DFT results

When a single Ru adatom at a B step of stepped Ru(0001) (triangular microfacet, every third step-edge site being Mg) is calculated with DFT-PBEsol (remark: the adatom is metastable, as it's lower once it enters or rearranges the surface; functionals disagree on its spin; the added element's arrangement is assumed), the minimum Ru distance at the step's foot is 2.47 angstrom, the qB at the foot of the step is -0.08 e and the Hirshfeld local magnetic moment magnitude at the bottom of the step is 0.00 μ_B.